Calculated properties

CaSiTeO6 (space group P-31c) / DFT-r2SCAN / shear modulus: 71 GPa / elastic modulus: 181 GPa